DFT results

Task: estimate the hybrid DFT (HSE06) result for Au substituting for Al in rhombohedral BiAlO3 in R3c (1 in 8) (remark: doubtful).
Answer: computed widest gap near the Fermi level 2.317 eV

Task: estimate the DFT-PBEsol result for RuNbO4 in #109.
Answer: computed band gap 0.00 eV

Task: estimate the vdW-DF-cx result for a neutral Cu vacancy (next to 1 Cu and 4 S) in Ba2LaCu5S6 in C2/m (42-atom cell) (remark: doubtful: a label or description may not fit the structure that was computed).
Answer: computed widest gap near the Fermi level 0.845 eV

Q: What does PBEsol+DMFT give for NbCr2Se6 in #12?
A: The largest lasting moment of a d shell in the paramagnet is 2.922 μB and the largest instantaneous moment of a d shell is 3.216 μB.

Q: What does PET-MAD-S 1.6 (machine-learned potential) give for a neutral vacancy on the In sublattice (V_In) in Sc2InS4 in #141 (28-atom simulation cell, with respect to the elemental phases)?
A: The formation energy is -0.61 eV.

Task: estimate the PBEsol+SOC result for a CoPtNi2Al4(110) slab in #99 (4.1 Å thick film) (remark: doubtful).
Answer: density of states within about 0.2 eV of the Fermi level 0.824 states/eV per atom

Task: estimate the rev-vdW-DF2 result for a neutral vacancy on the Pt sublattice (V_Pt) (site 2 of 4) in CaLa3Pt8 in #160 (48-atom simulation cell, with respect to the elemental phases) (remark: doubtful: it includes the strain energy of another functional's geometry).
Answer: formation energy 2.53 eV

Task: estimate the DFT (LDA) result for a Ta2Fe3Co(10-10) slab in #194 (12.2 Å thick film).
Answer: density of states within about 0.2 eV of the Fermi level 1.478 states/eV per atom, spin polarisation near the Fermi level -13.85 % and largest spin moment on one atom 2.477 μB

Q: What does hybrid DFT (HSE06) give for substitutional Ti on the Se site (Ti_Se) (site 2 of 2) in β-selenium dioxide (1-in-8 replacement)?
A: The computed widest gap near the Fermi level is 4.497 eV and the computed gap between filled and empty levels is 4.497 eV.

Task: estimate the HISS result for a Ca6Sn2O(10-11) slab in #164 (12.3 Å thick film).
Answer: work function 3.10 eV

Task: estimate the hybrid DFT (HSE06) result for Mn in P63/mmc.
Answer: density of states within about 0.4 eV of the Fermi level 0.740 states/eV per atom

Task: estimate the PET-OMat-S (machine-learned potential) result for Sc3Ru2NiSn3 in #189 (remark: without LO-TO splitting).
Answer: highest zone-center phonon 226 cm-1